Calculated properties

Calculations on a Zr3Al3C5(0001) (P63/mmc) contact to Bi12GeO20(110) (I23) with r2SCAN+rVV10 with HSE06 band edges (remark: this method failed a lab check: a barrier's change between two metals on one substrate) yield an Ec − EF at the interface of 1.16 eV. Calculations on Ca5Te4S in Immm with r2SCAN with spin–orbit coupling yield an undoped a-axis Seebeck coefficient at 900 K of -13 uV/K. With r2SCAN+rVV10, we obtain for IrBr2F2 in Cmmm an electronic density of states N(EF) with SO coupling of 0.32 per eV per atom. Calculations on a Ta atom occupying a W lattice site in WO3 in Pbcn (at the chemical potential limit most favorable to the defect) with r2SCAN with HSE06 band edges yield a formation energy ΔEf with the Fermi level at the center of the bandgap of 1.19 eV. Calculations on Pr on Ba's site in BaNiO2 in Cmcm (in the growth that favours it most) with r2SCAN with HSE06 band edges (remark: further charges may be stable) yield a formation energy at the VBM for charge state +1 of -0.19 eV. With r2SCAN with spin–orbit coupling, we obtain for PbMn2Br6 in C2/m a Mn orbital moment for magnetization along the b axis of 0.013 Bohr magnetons and a manganese orbital moment m_orb for the [−0.02 0 1] spin direction of 0.014 Bohr magnetons. With r2SCAN with HSE06 band edges, we obtain for a C atom occupying an O lattice site in BiBO3 in P21/c (on the 4e position, fractional coordinates 0.43, 0.61, 0.33) a (0/−2) transition level above the valence band of 2.28 eV and a (0/−2) transition level below the conduction band of 2.15 eV. With r2SCAN with spin–orbit coupling, we obtain for MnTi4S8 in C2/m a Mn orbital moment for magnetization along the b axis of 0.009 Bohr magnetons and a manganese orbital moment m_orb for the [0.47 0 1] spin direction of 0.009 Bohr magnetons. With r2SCAN, we obtain for Ca2IrAgC in P4/mmm an EFG Vzz (Ir) of -89.4 ×10²¹ V/m² and an EFG asymmetry parameter η at the Ir site of 0.00. With r2SCAN with HSE06 band edges, we obtain for interstitial Cd in K2Cd(SeO3)2 in R-3m (at the chemical potential limit most favorable to the defect) (remark: further charges may be stable) a formation energy at the VBM for charge state +2 of -1.75 eV. Calculations on LaIrPN in P4/nmm with r2SCAN yield an EFG Vzz (Ir) of -23.6 ×10²¹ V/m² and an EFG asymmetry parameter η at the Ir site of 0.00. With r2SCAN, we obtain for Ba4Sr3Ag in P4/mmm an EFG Vzz (Ag) of 1.62 ×10²¹ V/m². Calculations on NiGa2Se4 in P-3m1 with r2SCAN+rVV10 yield a per-axis rms displacement of Ni atoms from equilibrium at 298 K of 0.099 Å, a per-axis rms displacement of Ga atoms from equilibrium at 298 K of 0.099 Å and a per-axis rms displacement of Se atoms from equilibrium at 298 K of 0.095 Å. With r2SCAN with spin–orbit coupling, we obtain for electron carriers in Hf3Ir5B2 in P4/mbm (remark: The undoped crystal's own electrons and holes change the coefficient by 10 μV/K or more up to 10²¹ per cm³ at 300 K, up to 10²¹ at 600 K and up to 10²¹ at 900 K, and the second set's often at heavier doping and lower temperature too. Those values hang on the overlap, and on giving electrons and holes the same relaxation time. r2SCAN can close a real gap. HSE06 gives these bands no gap) a thermopower at 900 K for a doping level of 1e+20 cm⁻³ of -4 uV/K. Calculations on Pd2CrTe6 in C2/m with r2SCAN with spin–orbit coupling yield a MAE density of 0.50 MJ/m³ and a magneto-crystalline anisotropy energy E_MCA of 0.75 meV per magnetic atom. Calculations on MgZr2Co2 in Immm with r2SCAN yield a θCW of 147 K.